[transition-state theory on HSE06-D3(BJ)//r2SCAN+rVV10] methylated amorphous SiO2 (a model of SiOCH), with 2.8 Si-CH3 and 1.4 OH per nm², reaction O-H* + Ru(acac)3 → O-Ru(acac)2* + Hacac (Ru(acac)3 = tris(acetylacetonato)ruthenium) at a full inhibitor layer of (dimethylamino)trimethylsilane (bound by SiMe3(NMe2) + H* → SiC3H9* + C2H7N; 0.7 per nm²), 1.45 nm² cell, gas at 10 Pa (remark: not checked against measurements; an unconfirmed saddle; one patch of a glass that a learned potential made; the slab may have a lower form; with estimated vibrations): log10 kr (reverse reaction, kr in s⁻¹) at 250 °C = 12.3, log10 of the reactive sticking probability at 250 °C = -15.3
[r2SCAN with HSE06 band edges] Ge1 Si3 [P4̄m2], Ga_Si defect, at the 2g position of the ordered alloy, a site surrounded by 2 Si and 2 Ge atoms at 2.38 Å on average, with chemical potentials set to their elemental values (remark: not checked against measurements): defect formation energy at mid-gap = 0.34 eV, q minimizing the formation energy E_f(q) at EF = Eg/2 above the VBM = -1 e
[transition-state theory on r2SCAN+rVV10] bare ruthenium(0001), reaction RuCp2 → C10H9Ru* + H* (by C-H scission; RuCp2 = bis(cyclopentadienyl)ruthenium) at a full inhibitor layer of pyridine (bound by pyridine → pyridine*; 2.5 per nm²), cell footprint 1.57 nm², gas pressure set to 10 Pa (remark: not checked against measurements; the inhibitors move aside, over an unknown barrier; with estimated vibrations): Arrhenius activation energy Ea with the adsorbed state as initial state, T = 250 °C = 1.04 eV, log10 of the forward prefactor in s⁻¹ at 250 °C, with the adsorbed state as the initial state = 12.1, log10(k/s⁻¹) from the adsorbed state at 250 °C = 2.1, log10 kr (reverse reaction, kr in s⁻¹) at 250 °C = 4.6, log10 of the reactive sticking probability at 250 °C = -7.5
[DFT-PBEsol] perovskite polymorph of CaTiO₃, (110) film at +2% biaxial strain, space group Pna21, pseudocubic axes a ≤ b (remark: not checked against measurements): lattice parameter a = 3.806 Å, cell length b = 3.806 Å, c-axis lattice constant = 3.880 Å, volume per formula unit = 56.16 Å^3, average cation–anion–cation bond angle between linked octahedra = 153.6 °, max. cell-angle deviation from 90° = 2.2 °
[TASK] V_O with added S near the a-SiO₂/a-InGaZnO₄ interface (model 2), within non-crystalline SiO₂, 0.4 Å from interface no. 1 (remark: one site in one model; includes a wider rearrangement of the stack; the same calculation in HSE06 missed its lab check): (+3/0) charge transition level above the VBM of amorphous InGaZnO₄ = 0.17 eV, (+2/0) charge transition level above the VBM of amorphous InGaZnO₄ = 0.00 eV
[DFT-r2SCAN] excess Co atom in non-crystalline TiO₂, charge state q = +2, electron chemical potential at midgap, average over the cells' most stable sites (remark: not checked against measurements; a learned potential made the glass): incorporation energy with respect to bulk Co = -1.88 eV, solution energy with a gas-phase Co atom as reference = -6.51 eV
[PBEsol + Boltzmann transport with electron-phonon scattering] hcp Mg [P63/mmc] (remark: the same calculation in r2SCAN missed its lab check on Hall coefficients for a constant mean free path): initial slope dρ_H/dB of the ordinary Hall resistivity for B ∥ a at 295 K (negative if electron-like) = -0.670 ×10⁻¹⁰ m³/C, low-field ordinary Hall coefficient RH at 295 K for B ∥ c = -1.00 ×10⁻¹⁰ m³/C, ordinary RH at 295 K (low-field limit, directional average, negative if electron-like) = -0.782 ×10⁻¹⁰ m³/C, phonon-limited μH at 295 K (from directional averages) = 21 cm²/Vs
[PBEsol + harmonic transition-state theory on rescaled r2SCAN geometries and vibrations] TaN [P-6m2], F migration by the interstitial mechanism, in the fastest direction, along [001], under 1 bar each of HF and H2, as if the solution stayed dilute and no compound formed (remark: not checked against measurements; a lower path may have been missed): common logarithm of the permeability coefficient in atoms per metre per second at 100 °C = -80.8, common logarithm of the permeability coefficient in atoms per metre per second at 400 °C = -37.0, common logarithm of the permeability coefficient in atoms per metre per second at 800 °C = -16.6
[ωB97X-D3(BJ)] Nb((CH₃)₃CN)(N(CH₃)₂)3 + SiH₄ → Nb((CH₃)₃CNH)(N(CH₃)₂)3(SiH₃) addition channel in the gas phase: atomic charge of Nb in the first reactant from Hirshfeld population analysis = 0.78 e, length of the reacting H–Si bond in the second reactant = 1.48 Å, Mayer's bond order for the reacting hydrogen-silicon bond in the second-listed reactant = 0.96
[ωB97X-D3(BJ)] gas-phase proton-transfer reaction Ga(C₂H₅)₃ + HCOOH → Ga(C₂H₅)₂(HCOO) + C₂H₆: entropy of activation at 298 K and 1 bar (singlet pathway, from separated reactants) = -187.6 J/(mol K), ΔZPVE from the separated reactants to the singlet TS = -1.7 kJ mol⁻¹
[PBEsol ΔSCF on r2SCAN+rVV10 geometries] amorphous InGaZnO₄ surface at a coverage of 6.9 OH per nm², C atom (bonded to H and 2 C; one of 3 alike) of intact adsorbed pyridine, 0.86 nm⁻² coverage (remark: not checked against measurements; one small patch, and a learned potential made the glass; the surface is metastable, as it has a lower form; a bond of the surface opens): core-level C 1s binding-energy shift (relative to C bonded to H and 2 C in gaseous pyridine, 1.39 and 1.39 Å from its heavy neighbours) = -0.59 eV
[DFT-r2SCAN] Ga1 N1, F_N defect, charge state 0: atoms-in-molecules (AIM) charge of one gallium atom 1.9 Å from the defect's center = 1.67 e, atoms-in-molecules (AIM) charge of one gallium atom 2.0 Å from the defect's center = 1.64 e, atoms-in-molecules (AIM) charge of one gallium atom 2.3 Å from the defect's center = 1.30 e, average partial charge from Bader analysis of 2 nitrogen atoms 2.6 Å away from the defect center = -1.60 e, atoms-in-molecules (AIM) charge of one nitrogen atom 2.8 Å from the defect's center = -1.59 e, partial charge q from Bader analysis of one Ga atom 2.8 Å away from the defect center, the lower in signed value of 2 types there = 0.99 e
[r2SCAN on HSE06 geometries] sinoite (Si₂N₂O), nearest-neighbor Al_Si–Hᵢ pair, charge -1, spin 1/2, about C1 symmetry, nucleus: N with 2 Si at 1.68 Å and 1 Al at 1.84 Å, 2.46 Å from the atom with the most spin (remark: this charge is never the stable one): site spin magnetisation (Voronoi-cell integration) = 0.054 electrons
[PBEsol ΔSCF on r2SCAN+rVV10 geometries] bare (010)-oriented β-Ga₂O₃ surface, surface Ga atom (bonded to 3 O, and to O of the adsorbate; 0.1 Å below the adsorbate-free surface's top heavy atom; Ga-O 1.81 to 1.87 Å, Ga-adsorbate O 1.87 Å) beside reacted acetic acid (split into C2H3O2 (on Ga) and H (on O)), 0.73 nm⁻² coverage (remark: its lab check passed, but had no case like this; the surface is metastable, as it has a lower form; other products may be lower): ΔBE(Ga 2p3/2) vs. the substrate peak = 0.76 eV
[HSE06 ΔSCF on r2SCAN+rVV10 geometries] bare (110) surface of rutile TiO₂, C atom (in C3H9Si; bonded to 3 H and Si; C-Si 1.86 Å; one of 2 alike) of the adsorbed product of the step SiMe3(NMe2) → SiMe3* + NMe2*, 0.87 nm⁻² coverage (remark: its lab check passed, but had no case like this; the product may have lower forms): C 1s binding energy (referenced to the vacuum level of the adsorbate-free surface, calibrated to one measured line) = 289.57 eV
[DFT-r2SCAN] non-crystalline In–Ga–Zn oxide with [In]:[Ga]:[Zn] = 3:1:1, O atom (bonded to 2 In and 1 Ga; 2.76 Å from the defect) at an O vacancy holding two H (charge 0; as two H on metals; the missing O was bonded to 3 In and 1 Ga; nearest metals Ga at 1.8 Å, In at 2.3 Å, In at 2.7 Å, In at 2.7 Å and In at 3.4 Å) (remark: not checked against measurements; a learned potential made the glass; with the core hole its sign may differ): initial-state chemical shift of the O 1s binding energy from its mean in the defect-free film = -0.35 eV, O 1s binding energy shift without final-state effects, relative to the same atom in the absence of the defect = -0.27 eV
[DLPNO-CCSD(T)/CBS//B3LYP-D4 plus ωB97M-V/SMD solvation] the aqueous reaction HCl + Ti(OH)3(OTi(OH)3) → TiCl(OH)3 + Ti(OH)4, undissociated molecules at 1 mol/L in pure water, no explicit solvent (remark: checked against only a few measurements): reaction free energy at 25 °C = -15.0 kJ mol⁻¹
[r2SCAN+rVV10] B on S's site in free-standing monolayer 2H-MoS2 (remark: such values missed their lab check): (+1/0) charge transition level above the VBM = -0.22 eV, (+1/0) charge transition level below the CBM = 1.99 eV, CTL (+1/0) w.r.t. vacuum = -6.38 eV, (0/-1) charge transition level above the VBM = 0.72 eV, (0/-1) charge transition level below the CBM = 1.05 eV, CTL (0/-1) w.r.t. vacuum = -5.44 eV
[HISS] F on O's site in amorphous In-Ga-Zn oxide (In:Ga:Zn = 5:1:3), at an O site originally bonded to Ga at 1.92 Å, Zn at 2.14 Å, In at 2.26 Å, In at 2.28 Å (remark: a learned potential made the glass; not checked against measurements; one site in one model): reaction energy ΔE for V_O (charge 0) + ½F₂ → filled site (charge +1) with EF at the conduction band minimum (negative if favourable) = -5.14 eV, reaction energy ΔE for V_O (charge +2) + ½F₂ → filled site (charge +1) with EF at the conduction band minimum (negative if favourable) = -5.09 eV
[DFT-PBEsol] Cu substituting for Sc at the Σ5 (310)[001] symmetric tilt grain boundary in L12 Al3Sc, one solute atom per 1.06 nm² (remark: not checked against measurements): change in Griffith work of interfacial separation per solute atom (Rice-Wang, negative if embrittling), solute at the energetically preferred site on either fracture surface = -0.59 eV
[ωB97M-V/SMD//B3LYP-D4] Si-O bond-breaking reaction in wet etching of borosilicate glass (modeled as a Si(OH)₃-OB(OH)₂ cluster) by aqueous HF₂⁻, with 3 extra explicit water molecules and 1 M etchant, via an associative route (remark: this method missed its lab check): ΔG‡ at 25 °C (maximum rise in G from the reactants or any prior minimum) = 34.2 kJ mol⁻¹, log10 of the pseudo-first-order Eyring rate constant per bond in s⁻¹ at 25 °C and 1 mol/L etchant = 6.8, log_10 of the per-bond second-order Eyring rate constant (M⁻¹ s⁻¹) at 25 °C in the dilute limit = 6.8
[DFT-r2SCAN] non-crystalline In–Ga–Zn oxide with [In]:[Ga]:[Zn] = 3:1:2, O atom (bonded to 1 In, 1 Ga and 2 Zn; 3.62 Å from the defect) at interstitial H (charge +1; as a hydroxyl; nearest metals Zn at 2.3 Å, Zn at 2.3 Å, Zn at 2.5 Å, In at 2.6 Å and In at 2.7 Å) (remark: such values missed their lab check; a learned potential made the glass): ¹⁷O quadrupole coupling constant (C_Q) = -3.76 MHz, ηQ = 0.58
[RPBE + Boltzmann transport with electron-phonon scattering] B2 PdAl [Pm3̄m] (remark: the same calculation in r2SCAN missed its lab check): phonon-limited electrical resistivity at 295 K = 8.38 micro-ohm cm, phonon-limited electron mean free path at 295 K, calculated as ρλ divided by the phonon-limited resistivity = 9.88 nm
[DFT-HSE06] SiO2 on Si(001) (model 3), Si dangling bond (backed by three Si, a centre of the Pb family) with added NH2 near the interface, 0.9 Å into the Si from interface 1 (remark: one site in one model; the site was built around H, so may be tight; a lower structure may be missing; not checked against measurements): NH₂ binding energy (positive = bound) vs. the free radical, charge state 0 before and after = 3.69 eV, binding energy (positive if bound) relative to a free NH2 radical (Fermi level at the VBM of Si) = 3.69 eV, binding energy (positive if bound) relative to a free NH2 radical (Fermi level at mid-gap of Si) = 3.69 eV, binding energy (positive if bound) relative to a free NH2 radical (Fermi level at the CBM of Si) = 3.41 eV
[rev-vdW-DF2 on r2SCAN+rVV10 geometries] Sr single atom on suspended monolayer h-BN containing a four-atom vacancy cluster (N + 3 nearest neighbours) (remark: not checked against measurements; leaving the opening costs more): Eb for penetration through the sheet, from the landing site = 0.00 eV, Eb for penetration through the sheet, from the most stable site = 0.06 eV
[B2GP-PLYP-D3(BJ)//ωB97X-D3(BJ)] CrO₂I⁻ + I dissociation channel of electron attachment to an isolated CrO₂I₂ molecule (remark: not checked against measurements; the double hybrid and the other functionals disagree): thermochemical onset at 0 K = 0.25 eV
[DFT-r2SCAN] monoclinic HfO₂ [P2₁/c], Moᵢ defect, N↑ − N↓ equivalent to 1 μB at q = -3 and 0 μB at q = -4 (remark: one charge is never the lowest (negative U); one charge would lose its carrier to a band): configuration-coordinate difference ΔQ between the q = -3 and q = -4 equilibrium geometries = 5.65 amu^½ Å, largest atomic displacement between the -3 and -4 charge states = 0.40 Å
[RPBE on r2SCAN geometries] B2 Zr1 [P6/mmm], dissolved Ni, chemical potentials bounded by the elemental phases or spontaneous vacancy formation, competing compounds not considered (remark: not checked against measurements; may not be converged with the cell's size; this route is in doubt): activation energy for interstitial diffusion at equilibrium under Zr-rich conditions, referenced to the most stable site = 6.83 eV, activation energy for interstitial diffusion at equilibrium under B-rich conditions, referenced to the most stable site = 6.00 eV
[transition-state theory on optB88-vdW//r2SCAN+rVV10] bare molybdenum(110), reaction Mo(CO)6 → Mo(CO)5* + CO* at a full inhibitor layer of hexanethiol (bound by HexSH → C6H13* + S* + ½ H2; 2.6 per nm²), cell footprint 1.54 nm², gas pressure set to 10 Pa (remark: not checked against measurements; from a constrained structure, not a true saddle; other bonds change too; the inhibitors move aside, over an unknown barrier; the top may be a constrained point on the way into the layer; with estimated vibrations): Arrhenius activation energy Ea with the adsorbed state as initial state, T = 250 °C = 0.88 eV, log10(k/s⁻¹) from the adsorbed state at 250 °C = 2.3, log10 kr (reverse reaction, kr in s⁻¹) at 250 °C = 2.9, log10 of the gross forward rate per site in s⁻¹ at 250 °C, not corrected for the reverse reaction = -3.1
[PBE0-D3(BJ)//ωB97X-D3(BJ)] gas-phase electron-impact dissociative ionization e + PO(OH) → PO⁺ + OH + 2e (remark: not checked against measurements): thermochemical onset at 0 K = 13.25 eV
[DFT-r2SCAN] HfZrO4 [Pc], C on O's site, polar orthorhombic phase, Hf and Zr in alternate (001) planes, charge +2, on the O site with 2 Hf at 2.12 to 2.24 Å and 2 Zr at 2.15 to 2.26 Å: atoms-in-molecules (AIM) charge of one oxygen atom 3.8 Å from the defect's center = -1.31 e, atoms-in-molecules (AIM) charge of one oxygen atom 4.9 Å from the defect's center = -1.30 e, atoms-in-molecules (AIM) charge of one zirconium atom 5.1 Å from the defect's center = 2.69 e
[r2SCAN+rVV10] single Ir atom on suspended h-BN monolayer with a tetravacancy centred on one N whose 6 edge atoms are each terminated by one H (remark: not checked against measurements): Eb for penetration through the sheet, from the landing site = 0.85 eV